DFT results

According to DFT (PBEsol), the scandium niobium oxide ScNb<sub>2</sub>O<sub>6</sub> in No. 4 (uniaxial strain ∥ [100]: +2%) has a calculated E<sub>gap</sub> of 0.00 eV.

At the DFT (r2SCAN) level, RuPtAl<sub>2</sub> intermetallic in No. 123 shows a density of states N(E) averaged over approximately E<sub>F</sub> ± 0.2 eV of 0.149 states/eV per atom.

According to DFT (LDA), the copper titanium antimonide CuTi<sub>2</sub>Sb<sub>3</sub> in No. 115 (+1.8% shear deformation between [100] and [001]) has a density of states N(E) averaged over approximately E<sub>F</sub> ± 0.2 eV of 0.749 states/eV per atom, a strain-induced change in total energy of 1.013 meV atom⁻¹ and a shear stress of 0.964 GPa.

At the TASK level, the cadmium tin sulfide CdSn<sub>2</sub>S<sub>3</sub> in No. 63 shows a calculated E<sub>gap</sub> of 0.00 eV.